DFT results

Formula	Space group	Theory	Result
Y5Ga2Te	I4/mcm	r2SCAN	electrons per atom (filled shells, Te 5s) 1.6; band centre from the Fermi level (filled shells, Te 5s) -12.61 eV; electrons per atom (filled shells, Te 5p) 4.4; band centre from the Fermi level (filled shells, Te 5p) -4.49 eV
Y2Sn3Sb	I4_1/amd	r2SCAN	electrons per atom (filled shells, Y 4d) 2.2; band centre from the Fermi level (filled shells, Y 4d) -2.15 eV; electrons per atom (filled shells, Sn 5s) 1.4; band centre from the Fermi level (filled shells, Sn 5s) -7.15 eV; electrons per atom (filled shells, Sn 5p) 2.7; band centre from the Fermi level (filled shells, Sn 5p) -2.51 eV
K2TiSnO4	Pmmn	r2SCAN	electrons per atom (filled shells, Sn 5p) 1.2; band centre from the valence band top (filled shells, Sn 5p) -2.96 eV; electrons per atom (filled shells, O 2p) 5.0; band centre from the valence band top (filled shells, O 2p) -2.72 eV
Y2RuIr3Ge4	P-4m2	r2SCAN	electrons per atom (filled shells, Ge 4s) 1.3; band centre from the Fermi level (filled shells, Ge 4s) -9.62 eV; electrons per atom (filled shells, Ge 4p) 2.8; band centre from the Fermi level (filled shells, Ge 4p) -4.08 eV
Sr7SnN6	Pbcn	r2SCAN	electrons per atom (filled shells, Sn 5s) 1.0; band centre from the valence band top (filled shells, Sn 5s) -7.79 eV; electrons per atom (filled shells, Sn 5p) 1.3; band centre from the valence band top (filled shells, Sn 5p) -2.66 eV; electrons per atom (filled shells, N 2p) 4.7; band centre from the valence band top (filled shells, N 2p) -0.99 eV
YPt4Zn8	I4/mmm	r2SCAN	electrons per atom (filled shells, Y 4d) 2.5; band centre from the Fermi level (filled shells, Y 4d) -2.72 eV; electrons per atom (filled shells, Pt 5d) 9.3; band centre from the Fermi level (filled shells, Pt 5d) -3.73 eV; electrons per atom (filled shells, Zn 3d) 10; band centre from the Fermi level (filled shells, Zn 3d) -7.54 eV
C25H20N2O8	P1	r2SCAN+rVV10	electrons per atom (filled shells, C 2p) 2.7; band centre from the valence band top (filled shells, C 2p) -4.75 eV; electrons per atom (filled shells, H 1s) 0.7; band centre from the valence band top (filled shells, H 1s) -5.43 eV; electrons per atom (filled shells, O 2p) 4.4; band centre from the valence band top (filled shells, O 2p) -3.93 eV
LaAg4Ga2	Cmmm	r2SCAN	electrons per atom (filled shells, Ga 4s) 1.2; band centre from the Fermi level (filled shells, Ga 4s) -6.78 eV; electrons per atom (filled shells, Ga 4p) 2.5; band centre from the Fermi level (filled shells, Ga 4p) -2.51 eV
Mg2CdBr6·12H2O	R-3	r2SCAN+rVV10	electrons per atom (filled shells, Cd 4d) 10; band centre from the valence band top (filled shells, Cd 4d) -6.54 eV; electrons per atom (filled shells, O 2p) 5.1; band centre from the valence band top (filled shells, O 2p) -4.25 eV; electrons per atom (filled shells, H 1s) 0.4; band centre from the valence band top (filled shells, H 1s) -7.11 eV
BaPtSn2	R-3m	r2SCAN	electrons per atom (filled shells, Sn 5p) 3.0; band centre from the Fermi level (filled shells, Sn 5p) -2.75 eV
K2LuIO6	Fm-3m	r2SCAN	electrons per atom (filled shells, K 3p) 6.0; band centre from the valence band top (filled shells, K 3p) -11.23 eV; electrons per atom (filled shells, Lu 5d) 1.3; band centre from the valence band top (filled shells, Lu 5d) -3.22 eV; electrons per atom (filled shells, Lu 4f) 14; band centre from the valence band top (filled shells, Lu 4f) -2.14 eV
Mg2RhBi2	I41/amd	r2SCAN+rVV10	electrons per atom (filled shells, Rh 4d) 8.8; band centre from the Fermi level (filled shells, Rh 4d) -2.42 eV; electrons per atom (filled shells, Bi 6s) 1.9; band centre from the Fermi level (filled shells, Bi 6s) -11.26 eV; electrons per atom (filled shells, Bi 6p) 3.8; band centre from the Fermi level (filled shells, Bi 6p) -3.14 eV
KBiTeO6	P312	r2SCAN	electrons per atom (filled shells, Te 5s) 0.7; band centre from the valence band top (filled shells, Te 5s) -8.90 eV; electrons per atom (filled shells, Te 5p) 1.3; band centre from the valence band top (filled shells, Te 5p) -4.56 eV; electrons per atom (filled shells, O 2p) 5.0; band centre from the valence band top (filled shells, O 2p) -1.71 eV
C13H15FO2	P-1	r2SCAN+rVV10	electrons per atom (filled shells, F 2p) 5.3; band centre from the valence band top (filled shells, F 2p) -5.43 eV
Sc2RhGa2	C2/m	r2SCAN	electrons per atom (filled shells, Ga 4p) 2.5; band centre from the Fermi level (filled shells, Ga 4p) -2.47 eV
La6CoPt2	P2_1/c	r2SCAN	electrons per atom (filled shells, Pt 5d) 8.9; band centre from the Fermi level (filled shells, Pt 5d) -3.58 eV
LaTiSi	P4/nmm	r2SCAN	electrons per atom (filled shells, Si 3p) 3.2; band centre from the Fermi level (filled shells, Si 3p) -2.14 eV
Ca5Rh3	P63/mcm	r2SCAN	electrons per atom (filled shells, Rh 4d) 9.1; band centre from the Fermi level (filled shells, Rh 4d) -1.59 eV
SrHgTc2O8	P-3m1	r2SCAN+rVV10	electrons per atom (filled shells, Hg 5d) 10; band centre from the valence band top (filled shells, Hg 5d) -4.01 eV; electrons per atom (filled shells, Tc 4d) 4.2; band centre from the valence band top (filled shells, Tc 4d) -5.82 eV; electrons per atom (filled shells, O 2p) 4.7; band centre from the valence band top (filled shells, O 2p) -3.47 eV
Ti4MnBe3	P4/mmm	r2SCAN	electrons per atom (filled shells, Ti 3d) 2.8; band centre from the Fermi level (filled shells, Ti 3d) -1.56 eV; electrons per atom (filled shells, Mn 3d) 6.0; band centre from the Fermi level (filled shells, Mn 3d) -1.38 eV
Ca2Rh2Zn15	R-3m	r2SCAN	electrons per atom (filled shells, Rh 4d) 8.8; band centre from the Fermi level (filled shells, Rh 4d) -2.08 eV; electrons per atom (filled shells, Zn 3d) 10; band centre from the Fermi level (filled shells, Zn 3d) -7.62 eV
LaNiCu2Ga	Imm2	r2SCAN	electrons per atom (filled shells, Cu 3d) 9.7; band centre from the Fermi level (filled shells, Cu 3d) -3.18 eV; electrons per atom (filled shells, Ga 4s) 1.3; band centre from the Fermi level (filled shells, Ga 4s) -6.56 eV; electrons per atom (filled shells, Ga 4p) 2.5; band centre from the Fermi level (filled shells, Ga 4p) -2.96 eV
Sr3CoIrO6	C2/c	r2SCAN+U	electrons per atom (filled shells, Co 3d) 7.2; band centre from the valence band top (filled shells, Co 3d) -3.86 eV; electrons per atom (filled shells, Ir 5d) 6.7; band centre from the valence band top (filled shells, Ir 5d) -3.51 eV; electrons per atom (filled shells, O 2p) 5.2; band centre from the valence band top (filled shells, O 2p) -3.53 eV
K2CeSbSe4	P2/m	r2SCAN+rVV10	electrons per atom (filled shells, K 3p) 6.0; band centre from the valence band top (filled shells, K 3p) -14.57 eV; electrons per atom (filled shells, Ce 5d) 1.8; electrons per atom (filled shells, Ce 4f) 1.2; band centre from the valence band top (filled shells, Ce 4f) -0.22 eV; electrons per atom (filled shells, Sb 5s) 1.9
V3Te4Se2	C2/m	r2SCAN+rVV10	electrons per atom (filled shells, Se 4p) 4.5; band centre from the Fermi level (filled shells, Se 4p) -3.16 eV
Rb3InO3	C2/m	r2SCAN	electrons per atom (filled shells, O 2p) 5.2; band centre from the valence band top (filled shells, O 2p) -0.76 eV
Y15Si9C	P63mc	r2SCAN	electrons per atom (filled shells, Y 4d) 2.0; band centre from the Fermi level (filled shells, Y 4d) -2.10 eV; electrons per atom (filled shells, Si 3p) 3.2; band centre from the Fermi level (filled shells, Si 3p) -2.08 eV; electrons per atom (filled shells, C 2p) 3.3; band centre from the Fermi level (filled shells, C 2p) -2.10 eV
Tl2HfF6	P-3m1	r2SCAN	electrons per atom (filled shells, F 2p) 5.6; band centre from the valence band top (filled shells, F 2p) -2.40 eV
CsCN3O6	P2_1/c	r2SCAN	electrons per atom (filled shells, O 2p) 4.4; band centre from the valence band top (filled shells, O 2p) -3.18 eV
In14GaBi	P4/mmm	r2SCAN	electrons per atom (filled shells, Ga 4p) 1.7; band centre from the Fermi level (filled shells, Ga 4p) -3.35 eV; electrons per atom (filled shells, Bi 6s) 1.8; band centre from the Fermi level (filled shells, Bi 6s) -10.61 eV; electrons per atom (filled shells, Bi 6p) 3.0; band centre from the Fermi level (filled shells, Bi 6p) -2.98 eV
Gd4NS3Cl3	P6_3mc	r2SCAN	electrons per atom (filled shells, Gd 5d) 1.6; band centre from the valence band top (filled shells, Gd 5d) -2.97 eV; electrons per atom (filled shells, Gd 4f) 7.1; band centre from the valence band top (filled shells, Gd 4f) -3.85 eV; electrons per atom (filled shells, N 2p) 4.0; band centre from the valence band top (filled shells, N 2p) -1.21 eV
K4LiCu3F12	Im-3m	r2SCAN	electrons per atom (filled shells, K 3p) 6.0; band centre from the valence band top (filled shells, K 3p) -11.53 eV; electrons per atom (filled shells, Cu 3d) 9.0; band centre from the valence band top (filled shells, Cu 3d) -3.07 eV; electrons per atom (filled shells, F 2p) 5.7; band centre from the valence band top (filled shells, F 2p) -3.75 eV